DFT results

rev-vdW-DF2 on r2SCAN+rVV10 geometries run on one chlorine atom on suspended monolayer 1H-WSe2 with a single top-side selenium vacancy, TS geometry for crossing the membrane (remark: bonds of the sheet break open) finished: net spin magnetisation = 1 μB